{"compound": "AgMg2GaTe4", "space_group": "I-42m", "method": "r2SCAN+rVV10 shifted to the HSE06 gap", "refractive index at 589 nm (across c)": 2.94, "refractive index at 589 nm (along c)": 2.89}
{"compound": "AmSiBO5", "space_group": "P3_1", "method": "r2SCAN shifted to the HSE06 gap", "refractive index at 589 nm (across c)": 1.81, "refractive index at 589 nm (along c)": 1.79}
{"compound": "PrOI", "space_group": "P4/nmm", "method": "r2SCAN+rVV10 shifted to the HSE06 gap", "refractive index at 589 nm (across c)": 2.22, "refractive index at 589 nm (along c)": 2.11}
{"compound": "Na5SrCl7", "space_group": "Cmcm", "method": "r2SCAN shifted to the HSE06 gap", "refractive index at 589 nm (along a)": 1.65, "refractive index at 589 nm (along b)": 1.64, "refractive index at 589 nm (along c)": 1.63}
{"compound": "yttrium magnesium rhodium oxide (Y2MgRhO6)", "space_group": "P2_1/c", "method": "r2SCAN shifted to the HSE06 gap", "refractive index at 589 nm (along c)": 0.52, "refractive index at 589 nm (along b)": 0.98, "refractive index at 589 nm (perpendicular to the bc plane)": 2.81}
{"compound": "lithium calcium mercury fluoride (LiCa2HgF8)", "space_group": "P-1", "method": "r2SCAN shifted to the HSE06 gap", "refractive index at 589 nm (at 25° from c)": 1.53, "refractive index at 589 nm (at 25° from a)": 1.75, "refractive index at 589 nm (at 33° from b)": 2.27}
{"compound": "C6H16F2N4O2", "space_group": "P1", "method": "r2SCAN+rVV10 shifted to the HSE06 gap", "refractive index at 589 nm (at 31° from b)": 1.53, "refractive index at 589 nm (nearly perpendicular to the ab plane)": 1.60, "refractive index at 589 nm (at 27° from a)": 1.63}
{"compound": "lead bismuth oxide (Pb3Bi2O8)", "space_group": "C2/m", "method": "r2SCAN shifted to the HSE06 gap", "refractive index at 589 nm (along b)": 2.40, "refractive index at 589 nm (at 53° from a)": 2.48, "refractive index at 589 nm (at 29° from c)": 2.65}